Calculated properties

reaction cyclo[CH(SiCl2)CHCHCHCH]* → (Cp)* + SiCl2* on Sc/Si-terminated ScSi(010) (axes c < a < b) by rev-vdW-DF2 (remark: the saddle is mainly another motion than the bond's breaking; further bonds break past the saddle) -> Si-C distance in the transition state (breaking bond) 1.98 Å, magnitude of the transition state's imaginary frequency (rigid slab) 11 cm-1, net Bader charge on the adsorbate in the transition state -1.35 e, zero-point correction to the forward barrier -0.04 eV
Li2Si [R-3m], r2SCAN structure by HSE06 + Boltzmann transport with a constant mean free path (remark: not checked against measurements) -> transverse orbital magnetoresistance Δρ/ρ (averaged over three axes, with field times mean free path at 100 T nm) 0.24 %, transverse orbital magnetoresistance Δρ/ρ (averaged over three axes, with field times mean free path at 1000 T nm) 18 %, longitudinal orbital magnetoresistance Δρ/ρ (averaged over three axes, with field times mean free path at 100 T nm) 0.18 %, longitudinal orbital magnetoresistance Δρ/ρ (averaged over three axes, with field times mean free path at 1000 T nm) 12 %
the reaction SiH2I2* → SiHI2* + H* on Mo(111) by harmonic transition-state theory on r2SCAN+rVV10//rev-vdW-DF2 (remark: the same calculation in rev-vdW-DF2 missed its lab check on barriers; the path may rise further; it probably has a faster way to split; only an estimate, as no saddle converged) -> log10 of the forward rate constant in s⁻¹ (200 °C) 6.5, log10 of the forward rate constant in s⁻¹ (300 °C) 7.6, log10 of the forward rate constant in s⁻¹ (400 °C) 8.3, log10 of the backward rate constant in s⁻¹ (300 °C, per site at unit coverages) -14.5, log10 of the reaction probability per collision from the gas (300 °C) 0.0
Cu (copper) [No. 225], rhodium substitutional (Rh_Cu) by RPBE (remark: the same calculation in PBEsol missed its lab check) -> relaxation volume 2.5 Å³, slope of the formation energy with tensile biaxial strain in the (111) plane -26 meV/%, slope of the formation energy with tensile strain under uniaxial stress along [100] -4 meV/%
pristine anatase TiO₂(101), ordered monolayer of the sulfonic acid C18H38O3S (R-SO3H → RSO3* + H*, R = octadecyl, H* on a surface anion), grafting density 5.17 molecules/nm², 2 per simulation cell by optB88-vdW on rev-vdW-DF2 geometries (remark: this kind of calculation missed its lab check; such changes were mostly too negative) -> change in work function on coating (the step in the vacuum level, with no band bending) -0.88 eV
gas-phase DEA reaction SO₂F₂ + e⁻ → SO₂F + F⁻ by ωB97M-V//ωB97X-D3(BJ) (remark: not checked against measurements) -> thermochemical threshold energy at 0 K 1.18 eV
amorphous InGaZnO_x (In/Ga/Zn molar ratio 3/1/2), Zn atom (neighbours O at 1.97, 2.02, 2.12 and 2.17 Å; H at 1.71 Å; nearest metal Ga at 2.74 Å; 1.71 Å from the defect) at interstitial H (charge -1; as H on metal; nearest metals Zn at 1.7 Å, Ga at 1.8 Å, In at 2.6 Å, Ga at 3.2 Å and Zn at 3.2 Å) by r2SCAN (remark: not checked against measurements; a learned potential made the glass; usually not the lowest form at this charge; without the cell's charged background, about 0.2 eV higher per unit of positive charge; with the core hole its sign may differ) -> initial-state Zn 1s binding-energy shift (relative to its element's mean in the defect-free film) -0.16 eV, initial-state Zn 1s binding-energy shift (relative to the same atom without the defect) -0.29 eV
zinc-blende SiGe [No. 216], hydrogen–oxygen defect pair (Hᵢ–Oᵢ), an ordered alloy, charge 0, spin 1/2, about Cs symmetry, nucleus: Ge with 4 Si at 2.40 Å, 3.85 Å from the atom with the most spin by r2SCAN on HSE06 geometries (remark: this charge is never the stable one) -> net spin on the atom (in its Voronoi cell) 0.047 electrons
Al substitution for Ni at the (101) TB in MnP-type NiSi, substituted for Ni where the boundary is most open, one solute atom per 1.01 nm² of grain boundary by r2SCAN (remark: not checked against measurements; the solute relaxes over 1 Å off that site) -> segregation energy from a substitutional site in bulk NiSi (negative if bound) -1.74 eV
amorphous InGaZnO_x (In/Ga/Zn molar ratio 1/3/6), O atom (bonded to 4 Zn; 3.84 Å from the defect) at interstitial H (charge -1; as a hydroxyl; nearest metals Zn at 2.4 Å, Zn at 2.5 Å, Ga at 2.8 Å, Ga at 2.9 Å and Zn at 2.9 Å) by LAK on r2SCAN geometries (remark: such values missed their lab check; a learned potential made the glass; it may ionize in a larger cell; metals trap two of the electrons, and in HSE06 such forms are almost never as stable as charge +1) -> quadrupole coupling C_Q of ¹⁷O -2.17 MHz
α-quartz SiO2(0001) with 9.7 geminal silanols per nm², etch step (*O)2SiF2 + PF5(g) → (*O)SiF3 + *OPF4 (PF5 breaking the Si-O back bond), 1.44 nm² cell by transition-state theory on r2SCAN+rVV10 (remark: this method missed its lab check on barriers) -> log10 of the rate of crossing the barrier in s⁻¹ (from the gas at 1 Torr, per free site, 25 °C) -42.3, log10 of the rate of crossing the barrier in s⁻¹ (from the gas at 1 Torr, per free site, 250 °C) -24.5, log10 of the rate of crossing the barrier in s⁻¹ (from the gas at 1 Torr, per free site, 600 °C) -14.9, log10 of the rate constant of crossing the barrier in s⁻¹ (from the adsorbed state, 25 °C) -38.3, log10 of the rate constant of crossing the barrier in s⁻¹ (from the adsorbed state, 250 °C) -17.7, log10 of the rate constant of crossing the barrier in s⁻¹ (from the adsorbed state, 600 °C) -6.7
amorphous InGaZnO4 of low density (5.53 g/cm³), Ga atom (bonded to 4 O; 2.71 Å from the defect) at an O vacancy holding two H (charge 0; as two H on metals; the missing O was bonded to 1 In, 1 Ga and 1 Zn; nearest metals Zn at 2.6 Å, In at 2.6 Å, Ga at 2.7 Å, Zn at 2.9 Å and Zn at 3.2 Å) by HSE06 on r2SCAN geometries (remark: such values missed their lab check; a learned potential made the glass) -> quadrupole coupling C_Q of ⁷¹Ga 24.6 MHz
O⁻ formation from gaseous RuO₃ by electron-induced ion-pair dissociation, leaving RuO₂⁺ by CCSD(T)//ωB97X-D3(BJ) (remark: not checked against measurements; some of this molecule's thresholds have a large triples correction) -> thermochemical threshold energy at 0 K 13.02 eV
gaseous In(vinyl), name: vinylindium by ωB97M-V//ωB97X-D3(BJ) -> ground-state spin multiplicity 1
complexed product pair [SiCl₂(OH)(CH₂CH₂CH₃)···SiCl(OSiH₃)₃] from the reaction of SiCl₃(CH₂CH₂CH₃) with Si(OH)(OSiH₃)₃ in the gas phase, singlet; second reactant: a molecular model of a lone silanol; surface modeled: silica by PW6B95-D3(BJ)//ωB97X-D3(BJ) (remark: not checked against measurements) -> enthalpy at 298 K relative to the separated reactants -37.4 kJ/mol
the gas-phase dissociation FeCpMe(CO)⁻ → FeMe(CO) + Cp⁻ by ωB97M-V//ωB97X-D3(BJ) (remark: not checked against measurements) -> dissociation energy at 0 K 2.17 eV
SiCl₂ on the Si(100)-(2×1):H surface, one H on every dimer atom, not dissociated, surface concentration 0.85E14 cm-2 by ωB97M-V//r2SCAN+rVV10 (remark: not checked against measurements; at best metastable, as a reacted form is lower in r2SCAN+rVV10) -> adsorption energy (negative if bound) -0.54 eV
wet-etch step in which aqueous F⁻ breaks the Si-Ge bond of the SiGe cluster model SiH₂(OH)-GeH₃, extra explicit waters: 3, etchant: 1 M, mechanism: associative by LC-ωPBE-D3(BJ)/SMD//B3LYP-D4 (remark: this method missed its lab check) -> Gibbs energy of the reactant complex relative to the separated reactants (25 °C) 25.0 kJ/mol, Gibbs energy of the first intermediate relative to the separated reactants (adduct, 25 °C) 36.4 kJ/mol, Gibbs energy of the second transition state relative to the separated reactants (Si-Ge breaks, 25 °C) 59.1 kJ/mol, Gibbs energy of the second intermediate relative to the separated reactants (with the bond broken and a new group on the center, 25 °C) 49.7 kJ/mol, Gibbs energy of the third transition state relative to the separated reactants (H transfer, 25 °C) 46.4 kJ/mol, Gibbs energy of the product complex relative to the separated reactants (25 °C) -39.4 kJ/mol
LaCuGe₂ [No. 63], relaxed using the r2SCAN functional, c the shortest axis and b the longest by r2SCAN + Boltzmann transport with a constant mean free path (remark: not checked against measurements) -> transverse orbital magnetoresistance Δρ/ρ (averaged over three axes, with field times mean free path at 100 T nm) 4.4 %, transverse orbital magnetoresistance Δρ/ρ (averaged over three axes, with field times mean free path at 1000 T nm) 97 %, longitudinal orbital magnetoresistance Δρ/ρ (averaged over three axes, with field times mean free path at 100 T nm) 2.6 %, longitudinal orbital magnetoresistance Δρ/ρ (averaged over three axes, with field times mean free path at 1000 T nm) 41 %
monoclinic zirconia [No. 14], zirconium-site germanium (Ge_Zr), spin magnetic moments of 0 and 1 μB in charge states 0 and -1, respectively by HSE06 (remark: one charge is never the lowest (negative U)) -> transition level above valence band (0/-1) 4.00 eV, transition level below conduction band (0/-1) 1.29 eV
wurtzite AlN (0001) slab model (space group P63mc, 10 cation layers, no substrate), (2×2) cell, F⁻(ads) on the + face, H⁺(ads) on the − face, 3 of each per 33 Å² by r2SCAN+rVV10 (remark: not checked against measurements) -> mean bond length of F bound to 1 cation (at the polarization's positive face) 1.66 Å, mean Bader charge of F bound to 1 cation (at the polarization's positive face) -0.86 e, mean bond length of F bound to 2 cations (at the polarization's positive face) 1.91 Å, mean Bader charge of F bound to 2 cations (at the polarization's positive face) -0.89 e, mean bond length of N bound to 4 cations (at the polarization's positive face) 1.90 Å, mean Bader charge of N bound to 4 cations (at the polarization's positive face) -2.39 e
GaN(10-10), with one NH2 on each top Ga and one H on each top N, reaction N-GaMe2* + H → N-GaMe(CH2)* + H2 (hydrogen abstraction by a radical; following N-H* + GaMe3 → N-GaMe2* + CH4; the grafted Ga is bonded to one N and one NH2 of the surface), 0.99 nm² cell by transition-state theory on r2SCAN+rVV10 (remark: not checked against measurements) -> log10 of the rate of crossing the barrier in s⁻¹ (from the gas at 1 Torr, per free site, 100 °C) 5.0, log10 of the rate of crossing the barrier in s⁻¹ (from the gas at 1 Torr, per free site, 200 °C) 5.0, log10 of the rate of crossing the barrier in s⁻¹ (from the gas at 1 Torr, per free site, 300 °C) 5.0, log10 of the rate of crossing the barrier in s⁻¹ (from the gas at 1 Torr, per free site, 400 °C) 5.0, log10 of the rate constant of crossing the barrier in s⁻¹ (from the adsorbed state, 100 °C) 10.7, log10 of the rate constant of crossing the barrier in s⁻¹ (from the adsorbed state, 200 °C) 11.2
monoclinic (P21/c) HfO₂ with La on 6.25% and Gd on 6.25% of cation sites and compensating vacancies on 3.12% of O sites, zero pressure, one Hf₂₈La₂Gd₂O₆₂ SQS by PBEsol -> mean static permittivity (at fixed strain) 19.6, lowest principal static permittivity (at fixed strain) 16.7, middle principal static permittivity (at fixed strain) 20.4, highest principal static permittivity (at fixed strain) 21.6
OH-terminated amorphous HfO₂ (6.7 OH nm⁻²), (cyclopentadienyl)tris(dimethylamido)hafnium adsorbed on a full inhibitor layer of methanesulfonic acid (bound by MeSO3H + OH* → CH3SO3* + H2O; 4.2 per nm²), 1.19 nm² of surface per supercell by r2SCAN+rVV10 (remark: not checked against measurements; one patch of a glass that a learned potential made) -> molecular adsorption energy (negative if bound) -0.77 eV
reaction Al(C2H5)2(acac)* → Al(C2H5)(acac)* + C2H5* on Al/Ni-terminated NiAl(110), acac: acetylacetonate by harmonic transition-state theory on RPBE//rev-vdW-DF2 -> log10 of the backward rate constant in s⁻¹ (300 °C, per site at unit coverages) -9.1, log10 of the reaction probability per collision from the gas (300 °C) -29.7
amorphous In-Ga-Zn oxide (In:Ga:Zn = 5:1:6), O atom (bonded to 1 In and 3 Zn; 3.62 Å from the defect) at an O vacancy (charge 0; the missing O was bonded to 2 In and 1 Ga; nearest metals Ga at 1.5 Å, In at 1.8 Å, Zn at 3.2 Å, In at 3.3 Å and Zn at 3.4 Å) by r2SCAN (remark: such values missed their lab check; a learned potential made the glass; includes a lasting rearrangement of the glass) -> quadrupole coupling C_Q of ¹⁷O 1.99 MHz, field-gradient asymmetry η 0.61
TaReSi [No. 189], r2SCAN-relaxed structure by r2SCAN -> ballistic conductance per area (across the (0001) plane) 0.519 ×10¹⁵ S/m², ballistic conductance per area (across the (10-10) plane) 0.365 ×10¹⁵ S/m², ballistic conductance per area (across the (11-20) plane) 0.369 ×10¹⁵ S/m², ballistic conductance per area (across the (10-11) plane) 0.513 ×10¹⁵ S/m²
an isolated pair of neutral He and Te atoms, lowest electronic state found, head-on collision, by centre-of-mass energy by scalar-relativistic r2SCAN (remark: not checked against measurements) -> distance of closest approach (at 1 eV) 2.058 Å, distance of closest approach (at 3 eV) 1.516 Å, distance of closest approach (at 10 eV) 1.182 Å, distance of closest approach (at 30 eV) 0.939 Å, distance of closest approach (at 100 eV) 0.685 Å, distance of closest approach (at 300 eV) 0.4654 Å
4H-silicon carbide [No. 186], carbon-site fluorine (F_C), 4H host, defect with charge 0 and Cs point-group symmetry by r2SCAN -> bond length F-Si (at the defect) 1.654 Å, net spin moment 1 μB
spinel nickel cobalt sulfide, r2SCAN-relaxed structure by PBEsol -> mean Fermi velocity 2.96 ×10⁵ m/s
TiSi₂ (titanium disilicide) [No. 70], silicon-site chromium (Cr_Si), a < b < c by PBEsol + defect scattering theory (remark: not checked against measurements; it's magnetic in only some functionals) -> residual resistivity in the dilute limit (averaged over directions) 31.7 μΩ cm per at.%
calcium-substituted bulk Al₀.₇₅Sc₀.₂₅N in the graphite-like hexagonal phase (sheets held planar, 6.25% of cations substituted, compensated by removing 2.08% of the nitrogen), zero pressure, one Al₃₃Sc₁₂Ca₃N₄₇ SQS by LDA (remark: not checked against measurements) -> energy relative to the wurtzite phase 44.3 meV per formula unit